1. a-Si3N4 with an areal density of 4.3 per nm² for NH2 and 4.3 per nm² for NH, MoO2Cl2 adsorbed on a full inhibitor layer of octylphosphonic acid (bound by OctPO3H2 + NH2* → PC8H18O3* + NH3; 4.3 per nm²), lateral cell area: 1.16 nm²: optB88-vdW//r2SCAN+rVV10 (remark: not checked against measurements; one patch of a glass that a learned potential made; the slab has a lower form) adsorption energy for molecular (undissociated) adsorption, negative if favourable -0.48 eV
2. a-HfO2 slab with 6.7 surface OH per nm², trimethylgallium adsorbed on a full inhibitor layer of butanethiol (bound by BuSH + OH* → C4H9S* + H2O; 3.3 per nm²), less one molecule per cell,, lateral cell area: 1.19 nm²: ωB97M-V//r2SCAN+rVV10 (remark: not checked against measurements; one patch of a glass that a learned potential made) adsorption energy for molecular (undissociated) adsorption, negative if favourable -1.04 eV
3. bare Cu(110), HfCl4 adsorbed on a full inhibitor layer of (dimethylamino)trimethylsilane (bound by SiMe3(NMe2) → SiC5H14N* + ½ H2; 1.9 per nm²), 1.08 nm² cell: optB88-vdW//r2SCAN+rVV10 (remark: not checked against measurements) adsorption energy for molecular (undissociated) adsorption, negative if favourable -0.98 eV
4. pristine TiN(100), bis(ethylcyclopentadienyl)ruthenium adsorbed on a full inhibitor layer of 1,2-ethanedithiol (bound by ethanedithiol → C2H5S2* + ½ H2; 3.4 per nm²), lateral cell area: 1.78 nm²: optB88-vdW//r2SCAN+rVV10 (remark: not checked against measurements; the reference layer relaxed to a lower form) adsorption energy for molecular (undissociated) adsorption, negative if favourable -1.06 eV
5. Ru (0001), bare, bis(cyclopentadienyl)dimethylhafnium adsorbed on a full inhibitor layer of bis(dimethylamino)dimethylsilane (bound by SiMe2(NMe2)2 → SiC6H17N2* + ½ H2; 1.9 per nm²), less one molecule per cell,, lateral cell area: 1.57 nm²: r2SCAN+rVV10 (remark: not checked against measurements) adsorption energy for molecular (undissociated) adsorption, negative if favourable -1.52 eV
6. W (110), bare, H2O adsorbed on a full inhibitor layer of (dimethylamino)dimethyl(octyl)silane (bound by SiMe2(nOct)(NMe2) → SiC11H26N* + CH3*; 1.3 per nm²), lateral cell area: 1.48 nm²: r2SCAN+rVV10 (remark: this method missed its lab check on layers' densities and losses) adsorption energy for molecular (undissociated) adsorption, negative if favourable -0.31 eV
7. a-SiO2 slab with 4.1 surface OH per nm², H2 adsorbed on a full inhibitor layer of dichlorodimethylsilane (bound by SiMe2Cl2 + H* → SiC2H6Cl* + HCl; 2.8 per nm²), lateral cell area: 1.45 nm²: ωB97M-V//r2SCAN+rVV10 (remark: r2SCAN+rVV10 missed its lab check on layers' densities and losses; one patch of a glass that a learned potential made; the slab has a lower form) adsorption energy for molecular (undissociated) adsorption, negative if favourable -0.09 eV
8. amorphous Al2O3 with 7.2 OH per nm², bis(acetylacetonato)dioxomolybdenum adsorbed on a full inhibitor layer of aniline (bound by aniline + OH* → C6H6N* + H2O; 4.5 per nm²), less one molecule per cell,, 1.11 nm² cell: rev-vdW-DF2//r2SCAN+rVV10 (remark: not checked against measurements; crowded by its periodic images; one patch of a glass that a learned potential made; the slab has a lower form) adsorption energy for molecular (undissociated) adsorption, negative if favourable -0.73 eV